the reaction CoCp(CO)* → Co(Cp)* + CO* on Co/Si-terminated CoSi2(110) / RPBE//rev-vdW-DF2 / activation barrier from the adsorbed reactant: 0.61 eV
surface reaction Ni(CO)₂(a) → Ni(CO)(a) + CO(a) on NiSi(010) terminated by both Ni and Si atoms (cell with b < a < c) / RPBE//rev-vdW-DF2 / activation barrier from the adsorbed reactant: 0.02 eV
cyclo[CH₂CH₂CHCHCH]* → CpH* + H* on Cu(111) / r²SCAN+rVV10//rev-vdW-DF2 (remark: the same calculation in rev-vdW-DF2 missed its lab check) / activation barrier from the adsorbed reactant: 0.61 eV
reaction CN* → C* + N* on Al-terminated γ-TiAl(110) / optB88-vdW//rev-vdW-DF2 (remark: the same calculation in rev-vdW-DF2 missed its lab check) / activation barrier from the adsorbed reactant: 0.79 eV
SiF₂* dissociation to SiF* + F* at the (110) surface of tungsten / optB88-vdW//rev-vdW-DF2 (remark: the same calculation in rev-vdW-DF2 missed its lab check) / activation barrier from the adsorbed reactant: 0.19 eV / energy of the transition state relative to the gas-phase reactant: -2.22 eV
reaction Al(acac)(CH3)2* → Al(acac)(CH3)* + CH3* on Al-terminated θ-CuAl2(001), acac: acetylacetonate / rev-vdW-DF2 (remark: this method missed its lab check) / activation barrier from the adsorbed reactant: 0.46 eV / energy of the transition state relative to the gas-phase reactant: -1.49 eV
Al(CH₃)F* → Al(CH₃)* + F* on the Al-terminated Al₃Ti(110) surface / rev-vdW-DF2 (remark: this method missed its lab check) / activation barrier from the adsorbed reactant: 0.51 eV
dissociation of Si(CH₃)₂(OC(CH₃)(CHC(CH₃)(O)))* into Si(CH₃)(OC(CH₃)(CHC(CH₃)(O)))* and CH₃* on Ni(111) / RPBE//rev-vdW-DF2 / activation barrier from the adsorbed reactant: 0.65 eV
SiHBr* → SiBr* + H* on the Si-terminated NbSi₂(101̄2) surface / optB88-vdW//rev-vdW-DF2 (remark: the same calculation in rev-vdW-DF2 missed its lab check) / activation barrier from the adsorbed reactant: 0.04 eV
the reaction cyclo[C(CH3)(NCH3)N(CH3)SiH]* → cyclo[C(CH3)(NCH3)N(CH3)Si]* + H* on Ir(111) / RPBE//rev-vdW-DF2 (remark: a bond is so stretched that an adsorbate may be little more than its pieces) / activation barrier from the adsorbed reactant: 0.44 eV
reaction RuO(tmm)* → Ru(tmm)* + O* on Ru(10-11), tmm: trimethylenemethane / optB88-vdW//rev-vdW-DF2 (remark: the same calculation in rev-vdW-DF2 missed its lab check) / activation barrier from the adsorbed reactant: 0.57 eV
CH₃CCCCH₂* dissociation to CH₃CCCCH* + H* at the (110) surface of molybdenum / RPBE//rev-vdW-DF2 / activation barrier from the adsorbed reactant: 0.56 eV
the reaction SiHCH3* → CH3* + SiH* on Si-terminated C54-TiSi2(111) / rev-vdW-DF2 (remark: this method missed its lab check) / activation barrier from the adsorbed reactant: 1.33 eV
CCHC(a) → CHC(a) + C(a) on Rh(111) precovered with 13.9 × 10¹⁴ O atoms/cm², 1.01 nm² cell / rev-vdW-DF2 (remark: this method missed its lab check on clean surfaces' barriers; the surface itself rearranges; the layer rearranges into a higher form than its reference, and a lower one may exist; an adsorbed state may be short-lived; the saddle has no imaginary mode on a rigid slab; the barrier may be too low, as DFT didn't follow the whole path) / activation barrier from the adsorbed reactant: 2.24 eV
the reaction Rh(CH3CH(CH2)CH3)(CO)2* → Rh(CH3C(CH2)CH3)(CO)2* + H* on Al/Rh-terminated RhAl(110) / RPBE//rev-vdW-DF2 (remark: the barrier may be too low, as DFT didn't follow the whole path) / activation barrier from the adsorbed reactant: 0.30 eV
ALD surface step Al(CH₃CH(CH₂)CH₃)(CH₂CHCH₂)* → Al(CH₂CHCH₂)* + CH₃CH(CH₂)CH₃* on the Al/Ni-terminated NiAl(110) slab / optB88-vdW//rev-vdW-DF2 (remark: the same calculation in rev-vdW-DF2 missed its lab check) / activation barrier from the adsorbed reactant: 0.69 eV